First-principles data

Compound; System; Functional; Remark; Result
β-Si₃N₄(0001) surface with 6.0 NH₂/nm² and 6.0 NH/nm²; "reaction N-HfCl3* + NH3 → N-HfCl2(NH2)* + HCl (co-reactant's ligand exchange; following N-H* + HfCl4 → N-HfCl3* + HCl; the grafted Hf is bonded to one N and three NH2 of the surface), surface cell area 1.50 nm²"; RPBE//r2SCAN+rVV10; r2SCAN+rVV10 missed its lab check on barriers; "Ea from the adsorbed state 1.47 eV; transition-state energy relative to the separated reactants 1.28 eV; backward barrier from an intermediate 1.01 eV; maximum uphill energy along the full pathway through desorption, from any state to any later one 1.47 eV"
graphene with an adsorbed Ir_6 cluster; most stable configuration found, no reaction with the surface; DFT (PBEsol); the same calculation in r2SCAN+rVV10 missed its lab check; "energy gain per atom on clustering of isolated adatoms (positive if clustering is favorable) 3.26 eV; E_(N−1) + E1 − EN (adsorbed clusters and isolated adatom) 4.95 eV; E_form per atom (vs. bulk metal) 3.30 eV; per-atom atomization energy of the supported cluster, to free atoms and the bare surface 5.08 eV; splitting energy into 4-atom + 2-atom adsorbed clusters 5.24 eV; splitting energy into 3-atom + 3-atom adsorbed clusters 5.99 eV"
GaMe3 adsorbed on a free monolayer of MoS2; non-dissociative adsorption, θ = 0.72 nm⁻²; r2SCAN+rVV10; not checked against measurements; E_ads (negative for stable adsorption) -0.49 eV
rutile TiO2; (111) film strained 25% of the way to the lattice of RhO2, space group Imma; DFT (PBEsol); "not checked against measurements; its symmetry isn't settled"; "softest optical mode frequency at Γ (24 atoms per cell, LO-TO splitting not included) 15 cm^-1; highest optic-mode wavenumber at the Brillouin-zone centre (cell of 24 atoms, LO–TO splitting omitted) 801 cm^-1"